HgMgS2 [Pmc21] was studied in r2SCAN meta-GGA, where its isochoric specific heat at 298 K equals 0.314 J/(g K). Within r2SCAN meta-GGA, HfZr3O8 [P-1] is found to have a mean electronic permittivity of 4.80, a mean static permittivity of 19.1, a mean polar phonon of 83 meV and a mean phonon of 47 meV. Electrons in Li5NaSn4 [R3m] was studied in r2SCAN with spin–orbit coupling (remark: The undoped crystal's own electrons and holes change the coefficient by 10 μV/K or more up to 10²¹ per cm³ at 300 K, up to 10²¹ at 600 K and up to 10²¹ at 900 K, and the second set's often at heavier doping and lower temperature too. Those values hang on the overlap, and on giving electrons and holes the same relaxation time. r2SCAN can close a real gap. HSE06 gives these bands no gap), where its Seebeck coefficient at 300 K (doping 1e+18 per cm³) equals -11 μV/K, its Seebeck coefficient at 300 K (doping 1e+19 per cm³) equals -11 μV/K, its Seebeck coefficient at 300 K (doping 1e+20 per cm³) equals -11 μV/K and its Seebeck coefficient at 300 K (doping 1e+21 per cm³) equals -10 μV/K. Within r2SCAN with spin–orbit coupling, electrons in C12H8O14Sr2 [P-1] (remark: The electrons are so heavy that they may hop rather than move in bands, which the calculation assumes) is found to have a Seebeck coefficient at 900 K (doping 1e+18 per cm³) of -734 μV/K, a Seebeck coefficient at 900 K (doping 1e+19 per cm³) of -536 μV/K, a Seebeck coefficient at 900 K (doping 1e+20 per cm³) of -336 μV/K and a Seebeck coefficient at 900 K (doping 1e+21 per cm³) of -122 μV/K. Within r2SCAN meta-GGA, Th2Pd [I4/mcm] is found to have a plasma energy of 3.9 eV, a root mean square Fermi speed of 0.40 ×10⁶ m/s, a coupling weighted logarithmic mean phonon energy of 7.9 meV, a coupling weighted root mean square phonon energy of 8.9 meV, a lambda times mean square phonon energy of 52 meV² and a phonon energy below which half of lambda lies of 8.1 meV. Within HSE06 with spin–orbit coupling, electrons in BPSi2 [I-42d] is found to have a Seebeck coefficient at 300 K (doping 1e+18 per cm³) of -443 μV/K, a Seebeck coefficient at 300 K (doping 1e+19 per cm³) of -254 μV/K, a Seebeck coefficient at 300 K (doping 1e+20 per cm³) of -105 μV/K and a Seebeck coefficient at 300 K (doping 1e+21 per cm³) of -26 μV/K. Within r2SCAN+rVV10, Se4SnSr3 [Pmm2] (at 300 K) is found to have a lattice thermal conductivity (a) of 4.0 W/(m K), a lattice thermal conductivity (b) of 2.0 W/(m K) and a lattice thermal conductivity (c) of 3.5 W/(m K). Within r2SCAN meta-GGA, orthorhombic praseodymium scandate is found to have a highest phonon frequency of 670 cm-1, a mean phonon frequency of 323 cm-1, a Debye temperature of the mean phonon frequency of 619 K, a widest phonon gap of 64 cm-1, a zero point energy of 60.0 meV/atom and an isochoric specific heat at 298 K of 0.427 J/(g K). Na4NiO6Te [P-1] was studied in r2SCAN+U, where its highest phonon frequency equals 693 cm-1, its highest longitudinal phonon frequency at gamma equals 693 cm-1, its mean phonon frequency equals 334 cm-1, its Debye temperature of the mean phonon frequency equals 640 K, its widest phonon gap equals 8 cm-1 and its zero point energy equals 62.1 meV/atom. BeSe2Zn [Cm] was studied in r2SCAN meta-GGA, where its vibrational free energy (50 K) equals 43 meV/atom, its vibrational free energy (100 K) equals 40 meV/atom, its vibrational free energy (200 K) equals 24 meV/atom, its vibrational free energy (298 K) equals -1 meV/atom, its vibrational free energy (600 K) equals -119 meV/atom and its vibrational free energy (1000 K) equals -334 meV/atom. CEr2N2O2 [P-3m1] was studied in r2SCAN meta-GGA, where its rms displacement along one axis at 298 K (Er) equals 0.067 Å, its rms displacement along one axis at 298 K (C) equals 0.082 Å, its rms displacement along one axis at 298 K (O) equals 0.077 Å and its rms displacement along one axis at 298 K (N) equals 0.097 Å. Al6Ru [Cmcm] was studied in r2SCAN meta-GGA, where its mean on site force constant (Ru) equals 232 N/m and its mean on site force constant (Al) equals 116 N/m. Holes in N2Sr2Zn [I4/mmm] was studied in HSE06 with spin–orbit coupling, where its Seebeck coefficient at 900 K (doping 1e+18 per cm³) equals 740 μV/K, its Seebeck coefficient at 900 K (doping 1e+19 per cm³) equals 542 μV/K, its Seebeck coefficient at 900 K (doping 1e+20 per cm³) equals 344 μV/K and its Seebeck coefficient at 900 K (doping 1e+21 per cm³) equals 153 μV/K. olivine manganese orthogermanate was studied in HSE06 hybrid DFT, where its electronic permittivity equals 3.52, its refractive index equals 1.88, its birefringence equals 0.082, its reflectance below the gap equals 0.093 and its electronic polarisability equals 9.33 Å³ per formula unit. When Mn2GeO4 (high-pressure form, orthorhombic, Pbam) is measured, the refractive index is 2.04 (mean index). Within r2SCAN meta-GGA, AgAlGeO4 [I-4] (at 600 K) is found to have a cubic forces at classical thermal displacements percent of harmonic of 22, a four phonon percent of heat carrying phonons scattering of 25 and a tunnelling percent of conductivity of 26. Within r2SCAN+rVV10, PuBr3-type dysprosium chloride (at 300 K) is found to have a lattice thermal conductivity within one 100 nm grain (a) of 3.7 W/(m K), a lattice thermal conductivity within one 100 nm grain (b) of 0.59 W/(m K) and a lattice thermal conductivity within one 100 nm grain (c) of 2.7 W/(m K). Cs2GaLi3O4 [Ibam] was studied in r2SCAN meta-GGA, where its static dielectric constant equals 11.8. half-Heusler MgPdSb was studied in PBEsol with spin–orbit coupling, where its plasma energy equals 6.0 eV, its root mean square Fermi speed equals 0.82 ×10⁶ m/s, its states of both spins at Fermi level equals 0.41 per eV per atom, its electron phonon coupling lambda equals 0.34, its transport electron phonon coupling equals 0.33 and its phonon energy below which half of the transport coupling lies equals 14 meV. Within r2SCAN+rVV10, AgClO4Pb4 [P4/n] (at 300 K) is found to have a frequency below which heat is carried in 100 nm grains (50%) of 25 cm-1 and a frequency below which heat is carried in 100 nm grains (90%) of 74 cm-1. Within r2SCAN+U, α-iron oxyhydroxide is found to have a nearest neighbours (O–H) of 0.98 Å and a nearest neighbours (Fe–O) of 1.93 Å. MgHg2CdS4 [I-42m] was studied in r2SCAN meta-GGA, where its rms displacement along one axis (Mg, 0 K) equals 6.1 pm, its rms displacement along one axis (Mg, 300 K) equals 12.5 pm, its rms displacement along one axis (S, 0 K) equals 5.4 pm, its rms displacement along one axis (S, 300 K) equals 12.6 pm, its rms displacement along one axis (Cd, 0 K) equals 4.8 pm and its rms displacement along one axis (Cd, 300 K) equals 14.1 pm. AgBiCa2S4 [Fmm2] was studied in r2SCAN meta-GGA, where its largest longitudinal e equals 2.45 C/m², its largest longitudinal d equals 29.3 pC/N, its largest shear d equals 58.5 pC/N, its size of hydrostatic d equals 20.8 pC/N, its largest longitudinal g equals 80.2 mV m/N and its largest thickness coupling k2 equals 17.2 %. HgCd2O3 [R-3m] was studied in r2SCAN with spin–orbit coupling (remark: The undoped crystal's own electrons and holes change the coefficient by 10 μV/K or more up to 10¹⁹ per cm³ at 600 K and up to 10²⁰ at 900 K, and the second set's often at heavier doping and lower temperature too. Those values, of which some even have their sign reversed, hang on the gap, and on giving electrons and holes the same relaxation time. r2SCAN usually makes a gap too narrow. HSE06 gives these bands a gap of 1.35 eV), where its undoped Seebeck coefficient with scattering by density of states (300 K) equals -709 μV/K, its undoped Seebeck coefficient with scattering by density of states (600 K) equals -330 μV/K and its undoped Seebeck coefficient with scattering by density of states (900 K) equals -213 μV/K. Within r2SCAN meta-GGA, AlF6Rh [R-3] is found to have a rms displacement at 298 K (Al, c) of 0.067 Å, a rms displacement at 298 K (Al, perpendicular to c) of 0.070 Å, a rms displacement at 298 K (Rh, c) of 0.061 Å, a rms displacement at 298 K (Rh, perpendicular to c) of 0.063 Å, a rms displacement at 298 K (F, c) of 0.093 Å and a rms displacement at 298 K (F, perpendicular to c) of 0.088 Å.